First-principles data

binary-encounter-Bethe (BEB) theory on G0W0 levels//ωB97X-D3(BJ) gives gaseous La(NCO)3 (name: tris(isocyanato)lanthanum) (remark: not checked against measurements) a total electron-impact ionization cross section at 12 eV of 0.558 Å², a total electron-impact ionization cross section at 15 eV of 2.06 Å², a total electron-impact ionization cross section at 20 eV of 5.83 Å², a total electron-impact ionization cross section at 30 eV of 11.5 Å², a total electron-impact ionization cross section at 50 eV of 17.1 Å² and a total electron-impact ionization cross section at 70 eV of 18.9 Å².

binary-encounter-Bethe (BEB) theory on G0W0 levels//ωB97X-D3(BJ) predicts that gaseous Mg(NCO)2 (name: bis(isocyanato)magnesium) (remark: not checked against measurements) has a total electron-impact ionization cross section at 12 eV of 0.296 Å², a total electron-impact ionization cross section at 15 eV of 1.24 Å², a total electron-impact ionization cross section at 20 eV of 3.57 Å², a total electron-impact ionization cross section at 30 eV of 7.19 Å², a total electron-impact ionization cross section at 50 eV of 10.5 Å² and a total electron-impact ionization cross section at 70 eV of 11.6 Å².

binary-encounter-Bethe (BEB) theory on G0W0 levels//ωB97X-D3(BJ) gives gaseous ZnCl2(PH3) (name: dichloro(phosphine)zinc) (remark: not checked against measurements) a total electron-impact ionization cross section at 12 eV of 0.454 Å², a total electron-impact ionization cross section at 15 eV of 2.37 Å², a total electron-impact ionization cross section at 20 eV of 5.70 Å², a total electron-impact ionization cross section at 30 eV of 10.3 Å², a total electron-impact ionization cross section at 50 eV of 13.9 Å² and a total electron-impact ionization cross section at 70 eV of 14.6 Å².

binary-encounter-Bethe (BEB) theory on G0W0 levels//ωB97X-D3(BJ) predicts that gaseous AlH3(C2H4) (name: (ethylene)trihydridoaluminium) (remark: not checked against measurements) has a total electron-impact ionization cross section at 12 eV of 0.459 Å², a total electron-impact ionization cross section at 15 eV of 1.84 Å², a total electron-impact ionization cross section at 20 eV of 4.37 Å², a total electron-impact ionization cross section at 30 eV of 7.66 Å², a total electron-impact ionization cross section at 50 eV of 9.82 Å² and a total electron-impact ionization cross section at 70 eV of 9.98 Å².

binary-encounter-Bethe (BEB) theory on G0W0 levels//ωB97X-D3(BJ) predicts that gaseous NbCl5(OMe2) (name: pentachloro(dimethyl ether)niobium) (remark: not checked against measurements) has a total electron-impact ionization cross section at 12 eV of 0.656 Å², a total electron-impact ionization cross section at 15 eV of 4.32 Å², a total electron-impact ionization cross section at 20 eV of 11.4 Å², a total electron-impact ionization cross section at 30 eV of 21.0 Å², a total electron-impact ionization cross section at 50 eV of 28.5 Å² and a total electron-impact ionization cross section at 70 eV of 29.9 Å².

binary-encounter-Bethe (BEB) theory on Hartree-Fock orbitals with an ωB97M-V threshold gives gaseous hfac (name: the neutral radical of the hexafluoroacetylacetonato ligand) (remark: not checked against measurements) a total electron-impact ionization cross section at 12 eV of 0.0212 Å², a total electron-impact ionization cross section at 15 eV of 0.225 Å² and a total electron-impact ionization cross section at 20 eV of 1.28 Å².